Computed values

An O atom (bonded to 1 Ga and 3 Zn; 3.95 Å from the defect) at an O vacancy holding one H (charge +1; as H on metal; the missing O was bonded to 1 Ga and 3 Zn; nearest metals Zn at 1.8 Å, Zn at 1.9 Å, Zn at 2.8 Å, Ga at 3.0 Å and Zn at 3.2 Å) in amorphous Ga-Zn oxide (Ga:Zn = 1:2) was studied in DFT (r2SCAN) (remark: such values missed their lab check; a learned potential made the glass; includes a lasting rearrangement of the glass), where its NQCC C_Q for ¹⁷O equals -2.92 MHz and its EFG asymmetry parameter η equals 0.68.
Within LAK on r2SCAN geometries, an O atom (bonded to 3 In and 1 Ga; 3.33 Å from the defect) at an O vacancy (charge 0; the missing O was bonded to 2 In and 2 Ga; nearest metals Ga at 1.5 Å, In at 1.8 Å, In at 2.2 Å, Ga at 2.5 Å and Ga at 3.7 Å) in amorphous InGaO_x (In/Ga = 1/2) (remark: such values missed their lab check; a learned potential made the glass) is found to have a NQCC C_Q for ¹⁷O of 2.61 MHz.
An O atom (bonded to 1 Ga and 2 Zn at 1.83 to 1.97 Å) (the higher in coupling of 2 such) in a-InGaZnO (In:Ga:Zn = 1:3:6) (defect-free, melt-quenched sample 8) was studied in HSE06 on r2SCAN geometries (remark: such values missed their lab check; a learned potential made the glass), where its NQCC C_Q for ¹⁷O equals 4.44 MHz.
An O atom (bonded to 2 In and 2 Zn; 2.85 Å from the defect) at an O vacancy with one H 6.0 Å away (charge -1; as H on metal; the missing O was bonded to 1 In and 2 Ga; the metals nearest to the vacant site are In at 2.0 Å, Zn at 2.3 Å, Ga at 2.5 Å, Ga at 3.0 Å and In at 3.1 Å) in a-InGaZnO (In:Ga:Zn = 2:3:1) was studied in DFT (r2SCAN) (remark: such values missed their lab check; a learned potential made the glass; it may ionize in a larger cell; metals trap two of the electrons, and in HSE06 such forms are almost never as stable as charge +1), where its NQCC C_Q for ¹⁷O equals 0.68 MHz and its EFG asymmetry parameter η equals 0.27.
An O atom (bonded to 2 Ga and 1 Zn; 3.07 Å from the defect) at an O vacancy with one H 2.3 Å away (charge -1; as H on metal; the missing O was bonded to 2 Ga and 1 Zn; the metals nearest to the vacant site are Ga at 1.6 Å, Ga at 1.8 Å, Zn at 2.5 Å, Zn at 2.9 Å and Zn at 3.3 Å) in amorphous Ga-Zn oxide (Ga:Zn = 1:5) was studied in DFT (r2SCAN) (remark: such values missed their lab check; a learned potential made the glass; metals trap two of the electrons, and in HSE06 such forms are almost never as stable as charge +1), where its NQCC C_Q for ¹⁷O equals 4.55 MHz and its EFG asymmetry parameter η equals 0.89.
Within DFT (r2SCAN), an O atom (bonded to 2 In and 1 Ga; 2.72 Å from the defect) at an O vacancy (charge +2; the missing O was bonded to 1 In and 2 Ga; nearest metals In at 2.3 Å, Ga at 2.3 Å, Ga at 2.4 Å, In at 2.9 Å and In at 3.4 Å) in a-InGaZnO (In:Ga:Zn = 3:2:1) (remark: such values missed their lab check; a learned potential made the glass; includes a lasting rearrangement of the glass) is found to have a NQCC C_Q for ¹⁷O of 5.53 MHz and an EFG asymmetry parameter η of 0.34.
An O atom (neighbours Ga at 1.85 Å (which has 5 O), Ga at 1.97 Å (4 O), In at 2.17 Å (5 O), In at 2.54 Å (6 O); 2.48 Å from the defect) at an O vacancy holding two H (charge 0; as two H on metals; the missing O was bonded to 2 In and 2 Ga; nearest metals Ga at 2.2 Å, Ga at 2.2 Å, In at 2.3 Å, In at 2.8 Å and In at 3.4 Å) in amorphous In-Ga oxide (In:Ga = 1:1) was studied in DFT (r2SCAN) (remark: such values missed their lab check; a learned potential made the glass; the sign means little, as η is near 1), where its NQCC C_Q for ¹⁷O equals -1.87 MHz and its EFG asymmetry parameter η equals 0.98.
Within HSE06 on r2SCAN geometries, an O atom (bonded to 1 Ga and 2 Zn; 2.98 Å from the defect) at an O vacancy (charge +2; the missing O was bonded to 1 In, 1 Ga and 1 Zn; nearest metals Ga at 2.4 Å, In at 2.5 Å, Zn at 2.6 Å, Ga at 2.8 Å and Zn at 3.3 Å) in a-InGaZnO4 at a low density of 5.24 g/cm³ (remark: such values missed their lab check; a learned potential made the glass; the sign means little, as η is near 1) is found to have a NQCC C_Q for ¹⁷O of -3.85 MHz.
Within LAK on r2SCAN geometries, an O atom (bonded to 2 In and 1 Ga; 2.62 Å from the defect) at an O vacancy with one H 3.9 Å away (charge -1; as H on metal; the missing O was bonded to 1 In, 2 Ga and 1 Zn; the metals nearest to the vacant site are Ga at 1.8 Å, In at 2.0 Å, In at 2.2 Å, Zn at 2.5 Å and In at 3.2 Å) in amorphous In-Ga-Zn oxide (In:Ga:Zn = 1:2:1) (remark: such values missed their lab check; a learned potential made the glass; the structure isn't a minimum in HSE06; metals trap two of the electrons, and in HSE06 such forms are almost never as stable as charge +1) is found to have a NQCC C_Q for ¹⁷O of 4.39 MHz.
Within HSE06 on r2SCAN geometries, an O atom (bonded to 3 Ga at 1.82 to 1.88 Å) (the lower in coupling of 2 such) in amorphous InGaO_x (In/Ga = 1/5) (defect-free, melt-quenched sample 4) (remark: such values missed their lab check; a learned potential made the glass) is found to have a NQCC C_Q for ¹⁷O of 4.44 MHz.
An O atom (bonded to 4 Zn at 1.89 to 2.07 Å) in amorphous GaZnO_x (Ga/Zn = 2/1) (defect-free, melt-quenched sample 7) was studied in DFT (r2SCAN) (remark: such values missed their lab check; a learned potential made the glass), where its NQCC C_Q for ¹⁷O equals -3.57 MHz and its EFG asymmetry parameter η equals 0.64.
An O atom (bonded to 2 In, 1 Ga and 1 Zn at 1.85 to 2.21 Å) in a-InGaZnO (In:Ga:Zn = 3:1:1) (defect-free, melt-quenched sample 7) was studied in DFT (r2SCAN) (remark: such values missed their lab check; a learned potential made the glass; the sign means little, as η is near 1), where its NQCC C_Q for ¹⁷O equals 1.96 MHz and its EFG asymmetry parameter η equals 0.91.
An O atom (bonded to 2 Ga and 1 Zn; to 2 Ga and 2 Zn without the defect; 2.72 Å from the defect) at an O vacancy (charge 0; the missing O was bonded to 4 Zn; nearest metals Zn at 1.8 Å, Zn at 1.8 Å, Zn at 1.9 Å, Zn at 3.0 Å and Ga at 3.3 Å) in amorphous GaZnO_x (Ga/Zn = 1/1) was studied in LAK on r2SCAN geometries (remark: such values missed their lab check; a learned potential made the glass), where its NQCC C_Q for ¹⁷O equals -3.24 MHz.
Within HSE06 on r2SCAN geometries, an O atom (bonded to 2 In and 1 Ga at 1.82 to 2.16 Å) in a-InGaZnO (In:Ga:Zn = 10:1:1) (defect-free, melt-quenched sample 5) (remark: such values missed their lab check; a learned potential made the glass) is found to have a NQCC C_Q for ¹⁷O of 5.39 MHz.
Within HSE06 on r2SCAN geometries, an O atom (bonded to 2 In and 1 Ga at 1.87 to 2.16 Å) in a-InGaZnO (In:Ga:Zn = 1:4:1) (defect-free, melt-quenched sample 6) (remark: such values missed their lab check; a learned potential made the glass) is found to have a NQCC C_Q for ¹⁷O of 5.80 MHz.
An O atom (bonded to 2 In and 2 Zn; to 2 In and 1 Zn without the defect; 2.81 Å from the defect) at interstitial H (charge -1; as H on metal; nearest metals In at 1.9 Å, In at 2.0 Å, Zn at 2.8 Å, In at 2.9 Å and Zn at 3.1 Å) in amorphous In-Zn oxide (In:Zn = 1:2) was studied in DFT (r2SCAN) (remark: such values missed their lab check; a learned potential made the glass; usually not the lowest form at this charge), where its NQCC C_Q for ¹⁷O equals -1.12 MHz and its EFG asymmetry parameter η equals 0.22.
An O atom (bonded to 2 Ga and 1 Zn; 3.22 Å from the defect) at an O vacancy (charge +2; the missing O was bonded to 2 Ga and 2 Zn; nearest metals Ga at 2.2 Å, Ga at 2.4 Å, Zn at 2.5 Å, Zn at 2.8 Å and Ga at 3.4 Å) in amorphous GaZnO_x (Ga/Zn = 5/1) was studied in DFT (r2SCAN) (remark: such values missed their lab check; a learned potential made the glass), where its NQCC C_Q for ¹⁷O equals 4.79 MHz and its EFG asymmetry parameter η equals 0.50.
An O atom (bonded to 2 In and 1 Ga; 3.80 Å from the defect) at interstitial H (charge -1; as H on metal; nearest metals In at 1.7 Å, Ga at 2.6 Å, In at 2.8 Å, In at 3.0 Å and In at 3.4 Å) in amorphous InGaO_x (In/Ga = 2/1) was studied in LAK on r2SCAN geometries (remark: such values missed their lab check; a learned potential made the glass; usually not the lowest form at this charge; includes a lasting rearrangement of the glass), where its NQCC C_Q for ¹⁷O equals 2.43 MHz.
An O atom (bonded to 2 In and 2 Zn; 3.60 Å from the defect) at an O vacancy holding one H (charge +1; as H on metal; the missing O was bonded to 3 In and 1 Zn; nearest metals In at 2.0 Å, In at 2.1 Å, Zn at 2.5 Å, In at 2.6 Å and Zn at 3.2 Å) in a-InGaZnO (In:Ga:Zn = 2:1:3) was studied in HSE06 on r2SCAN geometries (remark: such values missed their lab check; a learned potential made the glass), where its NQCC C_Q for ¹⁷O equals -1.69 MHz.
Within HSE06 on r2SCAN geometries, an O atom (bonded to 4 Zn at 1.94 to 2.14 Å) in amorphous In-Zn oxide (In:Zn = 1:5) (defect-free, quenched sample 4) (remark: such values missed their lab check; a learned potential made the glass) is found to have a NQCC C_Q for ¹⁷O of 1.40 MHz.
Within HSE06 on r2SCAN geometries, an O atom (bonded to 1 In and 2 Ga at 1.85 to 2.18 Å) in amorphous InGaO_x (In/Ga = 3/1) (defect-free, melt-quenched sample 7) (remark: such values missed their lab check; a learned potential made the glass) is found to have a NQCC C_Q for ¹⁷O of -5.36 MHz.
An O atom (bonded to 3 In; to 4 In without the defect; 3.34 Å from the defect) at two interstitial H from a split H2 (charge 0; as one H on metal and a hydroxyl; the metals nearest to either H are In at 1.8 Å, In at 2.6 Å, In at 2.6 Å, In at 2.6 Å and In at 2.7 Å) in amorphous In-Ga-Zn oxide (In:Ga:Zn = 4:1:1) was studied in DFT (r2SCAN) (remark: such values missed their lab check; a learned potential made the glass), where its NQCC C_Q for ¹⁷O equals 2.51 MHz and its EFG asymmetry parameter η equals 0.73.
An O atom (bonded to 4 In; 3.65 Å from the defect) (the lower in coupling of 2 such) at interstitial H (charge -1; as a hydroxyl; nearest metals In at 2.5 Å, In at 2.6 Å, In at 2.6 Å, In at 2.7 Å and In at 3.0 Å) in amorphous form of In2O3 was studied in DFT (r2SCAN) (remark: such values missed their lab check; a learned potential made the glass; it may ionize in a larger cell; metals trap two of the electrons, and in HSE06 such forms are almost never as stable as charge +1; includes a lasting rearrangement of the glass), where its NQCC C_Q for ¹⁷O equals -3.46 MHz and its EFG asymmetry parameter η equals 0.68.
Within DFT (r2SCAN), an O atom (bonded to 2 In and 2 Zn; 3.16 Å from the defect) at an O vacancy holding two H (charge +2; as one H on metal and a hydroxyl; the missing O was bonded to 4 In; nearest metals In at 1.9 Å, In at 2.0 Å, In at 2.4 Å, In at 2.6 Å and In at 3.3 Å) in amorphous In-Zn oxide (In:Zn = 2:1) (remark: such values missed their lab check; a learned potential made the glass; includes a lasting rearrangement of the glass) is found to have a NQCC C_Q for ¹⁷O of 2.52 MHz and an EFG asymmetry parameter η of 0.54.
Within DFT (r2SCAN), an O atom (neighbours In at 2.17 Å (which has 6 O), In at 2.17 Å (6 O), In at 2.24 Å (6 O), In at 2.30 Å (5 O); 2.86 Å from the defect) at an O vacancy with one H 2.1 Å away (charge -1; as H on metal; the missing O was bonded to 3 In; the metals nearest to the vacant site are In at 1.7 Å, In at 1.8 Å, In at 2.2 Å, In at 3.6 Å and In at 3.9 Å) in amorphous InZnO_x (In/Zn = 5/1) (remark: such values missed their lab check; a learned potential made the glass; the structure isn't a minimum in HSE06; metals trap two of the electrons, and in HSE06 such forms are almost never as stable as charge +1) is found to have a NQCC C_Q for ¹⁷O of -2.96 MHz and an EFG asymmetry parameter η of 0.59.